First-principles data

| Crystal | Theory | Remark | ΔE_ex (exchange with a surface atom) [eV] |
|---|---|---|---|
| single W adatom on the Cu(100) surface alloy with 25 at.% Ir in the outermost layer | r2SCAN+rVV10 | a lower site may have been missed; the adatom is metastable, as it's lower once it enters or rearranges the surface; the adatom is partly embedded, or the surface buckles under it; probably depends on the cell's size; the added element's arrangement is assumed | -1.911 |